First-principles data

r2SCAN+U gives rhombohedral Br6 Hg1 In2 Np1 in No. 146 an occupation n_5d per Hg atom of 10, an occupied Hg 5d band centre relative to the VBM of -4.62 eV, an occupation n_5s per In atom of 1.9, an occupied In 5s band centre relative to the VBM of -2.45 eV, an occupation n_5p per In atom of 0.8 and an occupation n_6d per Np atom of 2.2. DFT (r2SCAN) gives tetragonal Pd14 Pt1 V1 in No. 123 a Drude plasma energy ħΩ_p of 4.51 eV, a root mean square (RMS) electron velocity on the Fermi surface of 3.15 ×10⁵ m/s, a ρλ of 9.65 ×10⁻¹⁶ Ω m², a smallest intraband plasma frequency of 4.03 eV, a highest plasma frequency ωp in any direction of 4.72 eV and an electrical resistivity times electron mean free path (ρ·λ) for transport along the best axis of 8.81 ×10⁻¹⁶ Ω m². r2SCAN+rVV10 gives monoclinic C₁₀H₂₂Cl₂CuN₂ in No. 5 a magnetic moment of 0.00 μB/atom. DFT (r2SCAN) predicts that AuScAs2O7 in C2 has an elastic modulus c46 of 10.3 GPa.